First-principles data

DFT (r2SCAN) predicts that Sn₃VS₈ [Pmm2, No. 25] (remark: doubtful: it includes the strain energy of another functional's geometry) has a formation energy per atom of -0.32 eV per atom.
DFT-PBEsol predicts that InGa₅As₂N₈ [P4̄2m, No. 111] has a formation energy per atom of -0.01 eV per atom.
DFT (r2SCAN) predicts that double perovskite Ba₂ScNbO₆ has a formation energy per atom of -3.47 eV per atom.
PET-OMat-S (machine-learned potential) gives TaHf2NbSi4 [Pmmm] a formation energy per atom of -0.35 eV per atom.
DFT-PBE gives NbCr₂Ta₃C₆ [P3, No. 143] a formation energy per atom of 0.02 eV per atom.
PBE+U predicts that NaBiV2O6 [P1] has a formation energy per atom of -2.20 eV per atom.
PBE+D3(BJ) gives MoReSe₄ [P6̄m2, No. 187] a formation energy per atom of -0.38 eV per atom.
PBE+U gives CdMnTi2O6 [Pmc21] a formation energy per atom of -2.77 eV per atom.
revPBE gives Sn₂GeSiSe₈ [Cmm2, No. 35] (remark: doubtful: it includes the strain energy of another functional's geometry) a formation energy per atom of 0.03 eV per atom.
MACE-MPA-0 (machine-learned potential) gives NbNiAl2 [Fm-3m] a formation energy per atom of -0.17 eV per atom.
DFT (r2SCAN) predicts that Ba₂ZrTiO₆ [Fm3̄m, No. 225] has a formation energy per atom of -3.56 eV per atom.
SCAN gives TlInAs₂ [P4/mmm, No. 123] (remark: doubtful: it includes the strain energy of another functional's geometry) a formation energy per atom of 0.12 eV per atom.
r2SCAN+rVV10 gives TaMoSe₃Te [P3m1, No. 156] (remark: doubtful: it includes the strain energy of another functional's geometry) a formation energy per atom of -0.70 eV per atom.
RPBE predicts that zinc-blende InP [F-43m] has a formation energy per atom of -0.27 eV per atom. In experiments on it, the formation enthalpy is -88.7 kJ/mol (298 K).
PET-OMAD-S (machine-learned potential) predicts that AuAg4 [R-3m] has a formation energy per atom of -0.02 eV per atom.
DFT (r2SCAN) predicts that TiNbC₂ [Fd3̄m, No. 227] has a formation energy per atom of -0.91 eV per atom.